First-principles data

[PBE] Ta2WMoN4 (P-6m2), neutral W vacancy, 32-atom cell, from the pure elements: energy of formation = 1.35 eV
[MACE-MPA-0+D3(BJ) (machine-learned potential)] SnSiO4 (P2), neutral Li in an interstitial position (Li_i), 36 atoms per supercell, pure elements as reference: energy of formation = -3.28 eV
[PET-OMat-S (machine-learned potential)] Be3Ni (I4/mmm), neutral vacancy on the Ni sublattice (V_Ni), Be-rich case, periodic cell with 36 atoms: energy of formation = 1.39 eV
[PBE] WSe2 (P63/mmc), neutral W interstitial, under -3% of biaxial strain in the (0001) plane, 24-atom cell, Se-rich (remark: doubtful: it includes the strain energy of another functional's geometry): energy of formation = 6.67 eV
[LDA] K3NbO8 (I-42m), neutral vacancy on the K sublattice (V_K) (12-fold site), 24 atoms per supercell, pure elements as reference (remark: doubtful: it includes the strain energy of another functional's geometry): energy of formation = 4.43 eV
[PBE] W4SeTe7 (P3m1), neutral W vacancy (site 4 of 4), 36-atom cell, from the pure elements (remark: doubtful: it includes the strain energy of another functional's geometry): energy of formation = 2.66 eV
[PET-MAD-S 1.6 (machine-learned potential)] Sn3Ge6Si (Cm), neutral vacancy on the Sn sublattice (V_Sn) (site 2 of 3), 30 atoms per supercell, pure elements as reference: energy of formation = 2.42 eV
[PBEsol] 1T-PtSe2 (P-3m1), neutral vacancy on the Pt sublattice (V_Pt), Pt-rich case, periodic cell with 27 atoms (remark: doubtful: it includes the strain energy of another functional's geometry): energy of formation = 2.11 eV
[rev-vdW-DF2] Ga4SeS3 (P3m1), neutral vacancy on the S sublattice (V_S) (site 2 of 3), -0.8% biaxial (0001) strain, 32-atom supercell, elemental reference states: energy of formation = 3.04 eV
[r2SCAN] HfTiZr2O8 (I-42m), neutral Hf-on-Zr antisite, 48-atom cell, from the pure elements (remark: doubtful): energy of formation = -0.10 eV
[LDA] InGaN2 (P3m1), neutral vacancy on the N sublattice (V_N) (next to 1 Ga and 3 In), biaxially strained by +1% in the (0001) plane (ordered-cell indices), supercell of 36 atoms, chemical potentials of the pure elements (remark: doubtful: it includes the strain energy of another functional's geometry): energy of formation = 2.44 eV
[PW91] HfWO5 (Pm), neutral O vacancy (site 3 of 5), 28-atom cell, from the pure elements (remark: doubtful: it includes the strain energy of another functional's geometry): energy of formation = 4.24 eV
[SevenNet-0 (machine-learned potential)] WVS4, neutral vacancy on the S sublattice (v_S) (next to 2 V and 1 W) in a sheet, 36 atoms per supercell, pure elements as reference: energy of formation = 2.26 eV
[PET-MAD-S 1.6 (machine-learned potential)] Sc2AlN3 (C2/m), neutral vacancy on the N sublattice (V_N) (next to 6 Sc), 36 atoms per supercell, pure elements as reference: energy of formation = 4.98 eV
[SCAN] GeSi3 (Pm), neutral Si vacancy (site 9 of 9), 24-atom cell, Ge-rich (remark: doubtful: it includes the strain energy of another functional's geometry): energy of formation = 3.33 eV
[PBE] LiCrAsBr (P3m1), neutral vacancy on the Cr sublattice (V_Cr), 36 atoms per supercell, pure elements as reference: energy of formation = 0.86 eV
[LAK] magnesite (MgCO3) (R-3c), neutral Mg vacancy, 40-atom cell, from the pure elements (remark: doubtful: it includes the strain energy of another functional's geometry): energy of formation = 10.30 eV
[SevenNet-0 (machine-learned potential)] KLaTe2 (R-3m), neutral vacancy on the Te sublattice (V_Te), 28 atoms per supercell, pure elements as reference: energy of formation = 2.22 eV
[r2SCAN] Ta2Nb2C3 (R3m), neutral vacancy on the C sublattice (V_C) (next to 6 Ta), 28 atoms per supercell, pure elements as reference (remark: doubtful: it includes the strain energy of another functional's geometry): energy of formation = 1.77 eV
[PET-OMat-S (machine-learned potential)] SiGe (Pm), neutral Si vacancy (site 3 of 4), 32-atom cell, Ge-rich: energy of formation = 2.45 eV
[r2SCAN] sylvanite AuAgTe4, neutral Te self-interstitial (Te_i), 24 atoms per supercell, pure elements as reference: energy of formation = 1.77 eV
[r2SCAN] ZrTiN2 (R-3m), neutral Ti vacancy, 32-atom cell, from the pure elements (remark: doubtful: it includes the strain energy of another functional's geometry): energy of formation = 3.30 eV
[PBE] Ti2SiGe (Pmmm), neutral vacancy on the Ti sublattice (V_Ti) (site 1 of 2), biaxially strained by -1.2% in the (100) plane (ordered-cell indices), supercell of 32 atoms, chemical potentials of the pure elements: energy of formation = 1.54 eV
[SevenNet-l3i5 (machine-learned potential)] Sb2STe2, neutral vacancy on the Sb sublattice (V_Sb) (3-fold site) in a sheet, 35 atoms per supercell, pure elements as reference: energy of formation = 0.38 eV
[PBE] WReO6 (P4/mmm), neutral vacancy on the W sublattice (V_W), 32 atoms per supercell, pure elements as reference: energy of formation = 14.94 eV
[r2SCAN] nickeline (NiAs), neutral vacancy on the Ni sublattice (V_Ni), Ni-rich case, periodic cell with 32 atoms: energy of formation = 0.77 eV
[LDA] Li3Sb (Fm-3m), neutral vacancy on the Li sublattice (V_Li) (next to 8 Li), Li-rich case, periodic cell with 32 atoms (remark: doubtful): energy of formation = 1.09 eV
[PBEsol+D3(BJ)] BiSb3Te6 (Cm), neutral vacancy on the Te sublattice (V_Te) (site 6 of 6), 30 atoms per supercell, pure elements as reference (remark: doubtful: it includes the strain energy of another functional's geometry): energy of formation = 2.17 eV
[PET-OMAD-S (machine-learned potential)] Nb3AlC2 (P6_3/mmc), neutral vacancy on the Nb sublattice (V_Nb) (3-fold site), 48 atoms per supercell, pure elements as reference: energy of formation = 3.83 eV
[PBEsol] Li4MoFe3P4 (Amm2), neutral vacancy on the Li sublattice (V_Li) (next to 4 Fe and 5 P), 24 atoms per supercell, pure elements as reference (remark: doubtful: it includes the strain energy of another functional's geometry): energy of formation = 1.80 eV
[PBEsol] Ba3ZrTi2O9 (Amm2), neutral antisite Zr on the Ti sublattice (Zr_Ti), 30 atoms per supercell, pure elements as reference: energy of formation = -0.72 eV
[PBE+D3(BJ)] W4S7Se (P3m1), neutral vacancy on the W sublattice (V_W) (site 4 of 4), 48 atoms per supercell, pure elements as reference: energy of formation = 6.36 eV